Simulation summary

1. α-cristobalite SiO2(101) with 4.9 single silanols per nm², reaction O-BH2* + H2O → O-BH(OH)* + H2 (co-reactant's ligand exchange; following O-H* + BH3 → O-BH2* + H2; the grafted B is bonded to one O of the surface), 1.63 nm² cell: RPBE//r2SCAN+rVV10 (remark: r2SCAN+rVV10 missed its lab check on barriers) transition-state energy above the adsorbed reactants 0.80 eV, transition-state energy relative to the separated reactants 0.33 eV, reverse barrier height measured from the adsorbed product state 1.48 eV
2. β-Si3N4(0001) with a mixed termination of 6.0 NH and 6.0 Cl per nm², etch step (*N)2SiCl2 + HF(g) → (*N)SiCl2F + *NH (HF breaking the Si-N back bond; once the site has reacted with 1 HCl; the site also has a dative bond to *NH2), periodic slab with a lateral area of 1.50 nm²: RPBE//r2SCAN+rVV10 (remark: r2SCAN+rVV10 missed its lab check on barriers; a barrierless path may exist; includes the relief of any strain from the step before) intrinsic activation barrier (referenced to the adsorbed reactants) 0.29 eV, transition-state energy relative to the separated reactants 1.13 eV, overall activation energy (maximum energy increase from any state to any subsequent state) 1.16 eV
3. H-terminated Si(100)-(2×1) (one H per dimer atom), etch step (*Si)2(*SiH)SiF + HF(g) + H2O(g) → (*Si)2SiF2 + *SiH2 + H2O(g) (HF breaking the Si-Si dimer bond, with H2O as the proton's relay; doped with P; P in place of a subsurface Si, two bonds from the site), periodic slab with a lateral area of 1.18 nm²: r2SCAN+rVV10 (remark: this method missed its lab check on barriers; a higher saddle may lie on the way; a state is metallic, and so sensitive to the k-mesh; for very heavy doping, and the dopant's effect is uncertain by about 0.1 eV; the saddle covers only part of the step) intrinsic activation barrier (referenced to the adsorbed reactants) 1.13 eV
4. Ge(100)-(2×1):I with one I on each dimer atom, etch step (*Ge)2(*GeI)GeI + H2O(g) + H2O(g) → (*Ge)2(*GeI)Ge(OH) + HI(g) + H2O(g) (H2O replacing I, with a second H2O as the proton's relay), lateral cell area of 1.28 nm²: r2SCAN+rVV10 (remark: this method missed its lab check on barriers; the saddle covers only part of the step) ΔE‡ relative to the adsorbed state 0.88 eV, transition-state energy relative to the separated reactants 0.26 eV, reverse barrier from an intermediate 0.66 eV, max_(i<j) (E_j − E_i) along the reaction path, including desorption 1.30 eV